Calculated properties

Q: What does TASK on r²SCAN+rVV10 geometries give for Mo-site-doped 2H-MoTe2 (P63/mmc) with an atomic ratio Hf/(Mo + Hf) of 4.17% (5.4×10²⁰ cm⁻³) (bulk van der Waals crystal, ordered neutral dopants, lattice fixed at undoped-host r2SCAN+rVV10 values, mm2 (C2v) site, without spin-orbit coupling) (remark: not checked against measurements; another form is close in energy, and other methods may prefer it)?
A: The CBM weight on Hf is 0.5 % and the Ec(minority spin) − Ec(majority spin) is 0.082 eV.

Q: What does r²SCAN + T-matrix give for Ga-site Mo in monoclinic gallium sesquioxide (tetrahedrally coordinated Ga site, q = +1, 2 unpaired spins) (remark: not checked against measurements; the defect's scattering is probably a little low; a charged defect's resonance can depend on the cell's size; leaves out scattering by the defect's spin or reorientation)?
A: The lowest-lying phonon scattering resonance frequency, phase-shift derived, sharp or broad is 1.6 THz.

Task: estimate the r²SCAN+rVV10 result for NO/chlorinated m-HfO2(-111) with 2.3 terminal + 6.9 bridging Cl nm⁻² (molecularly adsorbed at 0.76 per nm²) (remark: not checked against measurements).
Answer: E_ads (negative for stable adsorption) -0.19 eV

Task: estimate the r²SCAN on r²SCAN+rVV10 geometries result for an F atom (bonded to As of the surface) of reacted XeF2 (split into Xe (with no bond to the surface), F (on Ga) and F (on As)) on bare In0.5Ga0.5As(110) (coverage 0.69 per nm²) (remark: the alloy is an ordered stand-in; other products may be lower).
Answer: net Bader charge of the fluorine atom in the ground state -0.68 e, final-state Bader charge of F, including the core-hole charge 0.00 e and number of electrons gained by the adsorbate on core-hole formation from Bader analysis, which overestimates the charge transfer 0.31

Q: What does harmonic transition-state theory on optB88-vdW//rev-vdW-DF2 give for breakdown of CHCCCHCHC* into CCHCHC* and CHC* on an Rh(211) surface carrying a preadsorbed O layer of 5.6 atoms per nm² (slab area 1.07 × 10⁻¹⁴ cm² per cell) (remark: the same calculation in rev-vdW-DF2 missed its lab check on clean surfaces' barriers; the layer rearranges into a higher form than its reference, and a lower one may exist; the search may have missed a lower arrangement of the layer)?
A: The log10(k1/s⁻¹), forward step, T = 200 °C is 2.3, the log10(k1/s⁻¹), forward step, T = 300 °C is 4.3, the log10(k1/s⁻¹), forward step, T = 400 °C is 5.7 and the base-10 logarithm of the per-site reverse rate constant in s⁻¹ at 300 °C and unit coverages is 0.2.

Task: estimate the HSE result for a missing O atom neighboring Ti-site Mg in antiferrodistortive strontium titanium trioxide (charge +1, spin 1/2, on the O site with 4 Sr and 2 Ti at a mean 2.49 Å, about C1 symmetry, nucleus: Mg with 5 O at 1.94 to 2.01 Å, part of the defect, 4.21 Å from the atom with the most spin) (remark: this charge is never the stable one; some of the distortion may be the host's own).
Answer: magnesium-25 quadrupole coupling constant eQV_zz/h 9.87 MHz, EFG asymmetry parameter η 0.06 and atomic spin population (Voronoi partitioning) 0.000 electrons

Task: estimate the r²SCAN result for interstitial H at the core of the 90° Shockley partial dislocation with In core atoms in indium monophosphide (F-43m) (Burgers vector 1/6⟨112⟩, line along ⟨110⟩, glide plane (111), core structure: glide set, with the double-period reconstruction, one defect per 16.7 Å of line) (remark: this method missed its lab check in Si; includes the potential of a charged line, which depends on the cell).
Answer: defect–dislocation binding energy for q = +1, positive for attraction 1.19 eV

Q: What does RPBE on r²SCAN geometries give for Al-site Ta in Ni2Al3 (P-3m1) (most stable of the symmetry-inequivalent sites) (remark: not checked against measurements)?
A: The heat of solution of tantalum (references: bulk Ta and bulk Al) is 1.48 eV.

Q: What does PBEsol ΔSCF on r²SCAN+rVV10 geometries give for a surface Ta atom (bonded to 5 N, and to Cl of the adsorbate; 0.6 Å below the adsorbate-free surface's top heavy atom; one of 2 alike) beside intact adsorbed SiH2Cl2 on clean (100) facet of the cubic polymorph of TaN (distorted structure) (θ = 0.65 nm⁻²) (remark: its lab check passed, but had no case like this; the thin slab distorts; the surface is metastable, as it has a lower form; the slab is probably too thin, so it may be 0.4 eV off; its calibration, in a metal, may not carry over; at best metastable, as a reacted form is lower)?
A: The binding energy of the Ta 4f7/2 photoemission line (zero at the Fermi level, calibrated using one measured line) is 23.74 eV.

Q: What does PW6B95-D3(BJ)//ωB97X-D3(BJ) give for the gas-phase reaction Si(CH3)3(N(CH3)2) + CH3CH2OH → Si(CH3)3(OCH2CH3) + HN(CH3)2?
A: The ΔHr(T = 298 K) is -51.8 kJ/mol.

Task: estimate the ωB97M-V with measured sublimation enthalpies result for the reaction Cu(hfac)2(g) + 7 N2O(g) → Cu(s) + 5/2 CF4(g) + 7/2 CO2(g) + 4 CO(g) + 7 N2(g) + 2 HF(g) (hfac: hexafluoroacetylacetonate) (remark: this method missed its lab check).
Answer: reaction enthalpy at 298 K -21.99 eV

Q: What does LAK on r²SCAN geometries give for a Ga atom (bonded to 4 O; 2.76 Å from the defect) at interstitial H (charge +1; as a hydroxyl; nearest metals Zn at 2.4 Å, Zn at 2.4 Å, In at 2.5 Å, In at 2.6 Å and Ga at 2.7 Å) in amorphous In-Ga-Zn oxide (In:Ga:Zn = 2:1:2) (remark: such values missed their lab check; a learned potential made the glass; the sign means little, as η is near 1)?
A: The ⁷¹Ga QCC (C_Q) is -14.8 MHz.

Q: What does transition-state theory with Eckart tunneling on ωB97M-V//ωB97X-D3(BJ) give for the gas-phase protolysis Ni(EtCp)2 + HCOOH → Ni(EtCp)(HCOO) + EtCpH (EtCpH: 1-ethylcyclopentadiene) (remark: this method missed its lab check on rates)?
A: The log10 of the reaction efficiency k/k_coll at 100 °C in the high-pressure limit is -14.1, the log10 of the reaction efficiency k/k_coll at 200 °C in the high-pressure limit is -12.5, the log10 of the reaction efficiency k/k_coll at 300 °C in the high-pressure limit is -11.3 and the log10 of the reaction efficiency k/k_coll at 400 °C in the high-pressure limit is -10.5.

Task: estimate the r²SCAN+rVV10 result for the reaction NH3(g) + CH3* → NH2* + CH4(g) (exchange with a surface group; the molecule's H atom bonds to the surface group's C atom, and the rest of the molecule stays on the surface) at a surface Ga atom on otherwise clean GaN(10-10) slab with a single Si atom in the nearest like top site that has no bond to the site (adjacent N-H group, surface supercell of 1.32 nm²) (remark: not checked against measurements).
Answer: adsorption energy prior to reaction, negative for binding -1.96 eV, E(separated products) − E(separated reactants) -1.04 eV, ΔE_rxn from the separated reactants to the adsorbed products, prior to desorption -1.35 eV and desorption energy of the volatile product 0.32 eV

Task: estimate the rev-vdW-DF2//r²SCAN+rVV10 result for the etch step (*Si)2(*SiF)SiF + NF3(g) → (*Si)(*SiF)SiF2 + *Si(NF2) (NF3 breaking the Si-Si back bond) on Si(100)-(2×1):F with one F per dimer atom (simulation box with 1.18 nm² in-plane area) (remark: r2SCAN+rVV10 missed its lab check on barriers; a lower path may exist; other bonds change too).
Answer: activation energy Ea with respect to the adsorbed reactant state 0.31 eV, transition-state energy relative to the separated reactants 0.13 eV, backward activation energy Ea,b 1.87 eV and effective activation energy Ea,eff (greatest rise from any state to any later state) 0.31 eV

Task: estimate the optB88-vdW//rev-vdW-DF2 result for the reaction AlH3Cl* + RuCl3* → RuHCl3* + AlH2Cl* on Al/Ru-terminated RuAl(110) (remark: the same calculation in rev-vdW-DF2 missed its lab check; the path may rise further; only an estimate, as no saddle converged).
Answer: activation barrier from reactants adsorbed at infinite separation 0.06 eV

Task: estimate the RPBE on rescaled r²SCAN geometries result for one F atom captured by the W monovacancy in tungsten hemicarbide (P-31m) (F coordination: 3 W + 1 C) (remark: not checked against measurements).
Answer: Eb of interstitial F to the vacancy (no ZPE, Eb > 0 for attraction) 1.97 eV and zero-point-corrected vacancy binding energy E_bind of interstitial F (ZPE from r2SCAN, positive when binding is favorable) 1.95 eV

Task: estimate the r²SCAN result for a free-standing 1.25 nm thick (101) film of IrSi (Pnma) (18 atomic layers, both faces Ir-terminated and cut 0.21 Å above the next Si layer, 300 K, current along [010], by projection on atomic spheres) (remark: magnetic here, unlike the bulk, perhaps spuriously; functionals differ widely on its moments).
Answer: ballistic conductance projected onto layer 7 from the top (Ir), normalised to the total 15.0 %, ballistic conductance projected onto layer 8 from the top (Si), normalised to the total 0.8 % and ballistic conductance projected onto layer 9 from the top (Si), normalised to the total 0.7 %

Q: What does HSE06 + one-dimensional multiphonon theory give for Ru on Zn's site in wurtzite ZnO (P63mc) (net spin 1 μB at charge +3 and 0 μB at charge +2) (remark: the repulsion is overstated; such values missed their lab check badly, and real capture can be far faster)?
A: The hole-capture cross section of the +2 charge state at 300 K, direct multiphonon process is 3e-23 cm², the hole-capture cross section of the +2 charge state at 450 K, direct multiphonon process is 3.8e-22 cm², the direct multiphonon hole capture coefficient at 300 K for the defect in charge state +2 is 2.7e-16 cm³/s and the thermal activation energy of σp near 300 K, hole capture by the defect in charge state +2 is 0.18 eV.

Q: What does CCSD(T)//ωB97X-D3(BJ) give for the gas-phase dissociative electron attachment e⁻ + InH(NMe2)2 → In(NMe2)2 + H⁻ (remark: not checked against measurements)?
A: The thermodynamic threshold (T = 0 K) is 2.25 eV.

Q: What does PBEsol on r²SCAN geometries give for Mn interstitial in carbon-doped oxide (SiCOH) with CH3:Si = 2:3 (net charge +1, mean of the cells) (remark: not checked against measurements; the glass is a bond-switching model)?
A: The energy barrier to migrate 10 Å from the most stable site is 0.73 eV.

Task: estimate the r²SCAN on PBEsol geometries result for S randomly substituted for Si in titanium disilicide (Fddd) (Si-site fraction 4%, overall site fraction 2.9/100).
Answer: DOS at EF 0.29 states/(eV atom)

Task: estimate the LDA on PBEsol geometries result for Ru48Mo12N40 in amorphous form (quenched from the melt) (remark: some light atoms bonded to each other; not fully relaxed; a learned potential made the glass).
Answer: density of states at the Fermi energy N(EF) 0.62 states/(eV atom)

Task: estimate the r²SCAN result for cubic BN (F-43m) with Ge/(Ge+B) = 1.56% (1.3×10²¹ cm⁻³) (neutral dopants arranged periodically, fixed undoped r2SCAN cell, without spin-orbit interaction) (remark: not checked against measurements).
Answer: dopant-induced VB edge shift (host-core reference) -0.039 eV, spectral weight retained by the valence band edge 99 %, VBM weight on Ge 0.3 %, ΔEC on doping (host-core aligned) -0.134 eV, Bloch spectral weight of the CB edge 98 % and CBM weight on Ge 6.1 %